Task: estimate the r2SCAN+rVV10 result for SbPO2Cl6 in P21/c.
Answer: mean Sb Bader volume 11.2 Å^3, mean P Bader volume 4.0 Å^3, mean O Bader volume 15.1 Å^3 and mean Cl Bader volume 31.8 Å^3

Q: What does r2SCAN give for Pb3Yb4O12 in P-1?
A: The m_e* (DOS) is 18 mₑ, the effective density of states at the conduction band edge at room temperature is 2e+21 per cm³, the energy offset of the next same-spin conduction band is 0.00 eV, the m_h is 9.8 mₑ, the valence band DOS mass is 8.8 mₑ and the effective DOS N_v (T = 300 K) is 6.6e+20 per cm³.

Q: What does r2SCAN+SOC give for Y3InO6 in R-3?
A: The hole-band spin splitting is 0.00 meV, the α (VB spin splitting) is 0.00 eV Å, the spin splitting of the conduction band is 0.00 meV and the linear spin-splitting coefficient of the conduction band is 0.00 eV Å.

Q: What does r2SCAN give for Pt3Si2 in Cmcm?
A: The number of electrons in occupied 5d states per Pt atom is 9.0, the occupied Pt 5d band centre relative to E_F is -4.29 eV, the number of electrons in occupied 3p states per Si atom is 2.7 and the occupied Si 3p band centre relative to E_F is -5.11 eV.

Task: estimate the r2SCAN result for BaRuAuP in P4/nmm.
Answer: density of states at the Fermi level 0.36 per eV per atom

Task: estimate the r2SCAN result for Li₃ErAs₂ in P3̄m1 (remark: 4f levels left out).
Answer: computed E_g (direct) 1.55 eV

Q: What does r2SCAN give for Nb₂NiRuSn₂ in I4̄2d?
A: The Nb-site V_zz is 3.34 ×10²¹ V/m², the EFG asymmetry (Nb) is 0.97, the size of the Nb NMR quadrupolar coupling C_Q is 25.8 MHz, the highest nuclear quadrupole resonance frequency of niobium is 3.96 MHz, the Ni-site V_zz is -0.62 ×10²¹ V/m² and the EFG asymmetry (Ni) is 0.00.

Q: What does r2SCAN+rVV10 give for Na₂SrUTe₄ in I4̄m2?
A: The mean net atomic charge of Na from Bader analysis is 0.85 e, the mean net atomic charge of Sr from Bader analysis is 1.45 e, the mean net atomic charge of U from Bader analysis is 1.83 e and the mean net atomic charge of Te from Bader analysis is -1.25 e.

Q: What does r2SCAN+SOC give for InCrVF₆ in P312?
A: The local orbital moment on Cr for spin quantisation along the c axis is -0.026 μ_B, the local orbital moment on V for spin quantisation along the c axis is -0.029 μ_B, the orbital magnetic moment of chromium with spins along [1 1̄ 0] is -0.026 μ_B and the orbital magnetic moment of vanadium with spins along [1 1̄ 0] is -0.026 μ_B.

Q: What does r2SCAN+rVV10 give for Ra₂Ag₃CuSn₂S₈ in P1?
A: The Cu-site V_zz is -7.90 ×10²¹ V/m², the EFG asymmetry (Cu) is 0.93, the size of the Cu NMR quadrupolar coupling C_Q is 42.0 MHz and the highest nuclear quadrupole resonance frequency of copper is 23.8 MHz.

Q: What does r2SCAN give for CrRu4Al3 in I4/mmm?
A: The reflectance (λ = 450 nm) is 60 %, the reflectance (λ = 550 nm) is 61 %, the reflectance (λ = 633 nm) is 63 % and the reflectance (λ = 650 nm) is 63 %.

Q: What does r2SCAN give for Ti₂IrB₂ in P4/mbm?
A: The L* is 77, the redness (a*) is 6, the yellowness (b*) is 6 and the C* is 9.

Task: estimate the r2SCAN+U result for double perovskite Sr₂ErMoO₆.
Answer: spin splitting between the valence band edges 1.85 eV and energy separation between the spin-up and spin-down conduction band minima 0.54 eV

Task: estimate the r2SCAN+rVV10 result for Cs₃Na₂I₅ in Immm.
Answer: number of electrons in occupied 5p states per Cs atom 6.0, mean energy of the filled cesium 5p states measured from the valence band edge -7.24 eV, number of electrons in occupied 5p states per I atom 5.7 and mean energy of the filled iodine 5p states measured from the valence band edge -0.76 eV

Q: What does r2SCAN give for Ba₇Hf(BO₃)₆ in R3̄?
A: The distance to the convex hull is 0.0 meV atom⁻¹, the E_coh is 6.50 eV/atom, the density ρ is 5.14 g cm⁻³ and the E_form (SOC) is -3.099 eV/atom.

Q: What does r2SCAN give for LaPdScSe₃ in P2₁/m?
A: The La-site V_zz is 6.20 ×10²¹ V/m², the EFG asymmetry (La) is 0.49, the size of the La NMR quadrupolar coupling C_Q is 30.9 MHz, the highest nuclear quadrupole resonance frequency of lanthanum is 6.45 MHz, the Sc-site V_zz is 0.90 ×10²¹ V/m² and the EFG asymmetry (Sc) is 0.95.

Task: estimate the r2SCAN result for CePd₃In₂ in Pnma.
Answer: L* 75, redness (a*) 3, yellowness (b*) 1 and C* 3

Task: estimate the r2SCAN result for MoPd2Si3 in Pmc21.
Answer: interband imaginary permittivity ε″ at 0.5 eV 25, interband imaginary permittivity ε″ at 0.75 eV 15, interband imaginary permittivity ε″ at 1 eV 12, interband imaginary permittivity ε″ at 1.25 eV 13, interband imaginary permittivity ε″ at 1.5 eV 16 and interband imaginary permittivity ε″ at 2 eV 18

Task: estimate the r2SCAN+rVV10 result for C₁₆H₁₂CdN₆O₄ in C2/c.
Answer: Cd-site V_zz -3.95 ×10²¹ V/m² and EFG asymmetry (Cd) 0.43

Task: estimate the r2SCAN+U+rVV10 result for Mn₂VBr₆ in C2/m.
Answer: distance to the convex hull 0.0 meV atom⁻¹ and density ρ 4.46 g cm⁻³

Q: What does r2SCAN give for Ga₂SeS₂ in Imm2?
A: The C44 is 31.1 GPa, the C55 is 28.1 GPa and the C66 is 11.0 GPa.

Task: estimate the r2SCAN+rVV10 result for YAg2Cl5 in C2/c.
Answer: ΔE(VB1–VB2) 0.10 eV

Q: What does r2SCAN+SOC give for Na2B2S7 in C2/c?
A: The hole-band spin splitting is 0.00 meV, the α (VB spin splitting) is 0.00 eV Å, the spin splitting of the conduction band is 0.00 meV and the linear spin-splitting coefficient of the conduction band is 0.00 eV Å.

Q: What does r2SCAN+U+rVV10 shifted to the HSE06 gap give for MnVI₄ in P2/m?
A: The direct absorption onset at α = 1 μm⁻¹ is 3.56 eV, the computed energy difference ΔE (absorption onset minus band gap) is 0.19 eV, the direct absorption onset at α = 10 μm⁻¹ is 4.22 eV, the direct-transition absorption coefficient α(589 nm) is 0.00 per μm and the photovoltaic efficiency limit of a 0.5 μm film from direct optical transitions is 1.2 %.